HSE06 on r2SCAN geometries run on InGaZnO4 in the amorphous state, O atom (neighbours Ga at 1.83 Å (which has 3 O), Ga at 1.87 Å (4 O), Zn at 2.12 Å (4 O); 2.51 Å from the defect) at an O vacancy holding one H (charge 0; as H on metal; the missing O was bonded to 1 In, 1 Ga and 2 Zn; nearest metals Zn at 2.0 Å, Zn at 2.0 Å, Ga at 2.5 Å, In at 2.6 Å and Ga at 3.3 Å) (remark: a learned potential made the glass; this form is never the stable one in HSE06) finished: net s spin on the atom (in its PAW sphere) = 0.007 electrons, net p spin on the atom (in its PAW sphere) = 0.079 electrons